DFT results

W (space group Im-3m), N occupying an interstitial site at a ⟨100⟩ dislocation of edge character, Burgers vector ⟨100⟩, line along ⟨011⟩, glide plane (011), one defect per 8.9 Å of line
functional: r2SCAN on PBEsol geometries
remark: this method missed its lab check
binding energy to the dislocation (positive if they attract): 3.40 eV

bare Al(111), S atom (in F3S, which has no bond to the surface; bonded to 3 F) of reacted SF6 (split into F3S (with no bond to the surface) and 3 × F (on Al)), coverage 0.91 per nm²
functional: r2SCAN ΔSCF on r2SCAN+rVV10 geometries
remark: not checked against measurements; other products may be lower; a charge-transfer final state, so the main line may lie higher
core-level S 2p3/2 binding-energy shift (relative to S bonded to 6 F in gaseous SF6, after adding the adsorbate-free surface's work function): -9.51 eV
final-state (screening) part of the S 2p3/2 shift (relative to S bonded to 6 F in gaseous SF6, after adding the adsorbate-free surface's work function): -4.67 eV

Si-rich hydrogenated amorphous silicon nitride (a-SiN:H, 13 at.% H, Si52N56H16 supercell), reaction Si-N + HCl → Si-Cl + H-N of one molecule with one Si-N bond, at one 1.78 Å bond picked for a low transition state, with the attacked Si bonded to 3 N and 1 Si, and the leaving N to 3 Si at angles of 103° and 113° to the bond
functional: r2SCAN+rVV10
remark: this method missed its lab check on reaction energies; the glass is a bond-switching model; the attacked bond doesn't fully break
reaction energy (from the free gas and the empty glass, negative if favourable): -0.78 eV

Al(N(CH3)2)(iPr-amd) adsorbed on Al-terminated NiAl(100), iPr-amd: N,N'-diisopropylacetamidinate
functional: optB88-vdW//rev-vdW-DF2
remark: the same calculation in rev-vdW-DF2 missed its lab check
formation energy (against Al(s), CH4(g), NH3(g) and H2(g)): 4.31 eV

beta-Si3N4, Mg dopant on a Si site neighboring a P dopant on a Si site, in its lowest form at each charge
functional: DD-r2SCAN
remark: the supercell may bias an open shell's anisotropy; not checked against measurements
lowest principal value of the elastic dipole (positive if it expands the crystal) (charge +1, Fermi level at the valence band top): 9.3 eV
middle principal value of the elastic dipole (positive if it expands the crystal) (charge +1, Fermi level at the valence band top): 11.1 eV
highest principal value of the elastic dipole (positive if it expands the crystal) (charge +1, Fermi level at the valence band top): 13.1 eV

rutile SnO2 (space group P42/mnm), Hg on Sn's site, charge -1, spin 1/2, about C2h symmetry, nucleus: O with 2 Sn at 2.03 Å and 1 Hg at 2.18 Å, 2.18 Å from the atom with the most spin, mean of 2 alike
functional: HSE06
isotropic ¹⁷O hyperfine coupling a: -54.5 MHz
axial ¹⁷O hyperfine coupling b (A∥ = a + 2b): -29.0 MHz
quadrupole coupling eQVzz/h of ¹⁷O: 7.97 MHz
field-gradient asymmetry η: 0.23
net spin on the atom (in its Voronoi cell): 0.174 electrons
net s spin on the atom (in its PAW sphere): 0.008 electrons

outward C migration at ferromagnetic Ni(111), 2.1 C atoms/nm², from its most stable site up to 2.15 Å deep to that on the surface
functional: RPBE + harmonic transition-state theory on rescaled rev-vdW-DF2 geometries and vibrations
remark: the same calculation in rev-vdW-DF2 missed its lab check
log10 of the rate constant in s⁻¹ (200 °C): 0.9
log10 of the rate constant in s⁻¹ (300 °C): 3.0
log10 of the rate constant in s⁻¹ (400 °C): 4.5

the reaction Rh(acac)(cod)* → Rh(CH3C(O)CHC(CH2)O)(cod)* + H* on Rh(211) precovered with 7.9 O per nm², 1.78 nm² cell, acac: acetylacetonate, cod: 1,5-cyclooctadiene
functional: r2SCAN+rVV10//rev-vdW-DF2
remark: the same calculation in rev-vdW-DF2 missed its lab check on clean surfaces' barriers; the surface itself rearranges; the slab's lower magnetic state isn't used
activation barrier from the adsorbed reactant: 1.46 eV